Calculated properties

DFT (r2SCAN) gives an O atom (neighbours Ga at 1.82 Å (which has 4 O), Zn at 1.94 Å (4 O), In at 2.13 Å (4 O); 2.93 Å from the defect) at an O vacancy holding one H (charge -1; as H on metal; the missing O was bonded to 1 In and 2 Ga; nearest metals Ga at 1.6 Å, In at 2.1 Å, Ga at 2.5 Å, Zn at 3.4 Å and In at 3.5 Å) in InGaZnO4 in a low-density amorphous state at 5.53 g/cm³ (remark: not checked against measurements; a learned potential made the glass; metals trap two of the electrons, and in HSE06 such forms are almost never as stable as charge +1; includes a lasting rearrangement of the glass; without the cell's charged background, about 0.2 eV higher per unit of positive charge; with the core hole its sign may differ) an initial-state O 1s binding-energy shift (relative to its element's mean in the defect-free film) of -0.02 eV and an initial-state O 1s binding-energy shift (relative to the same atom without the defect) of -1.17 eV.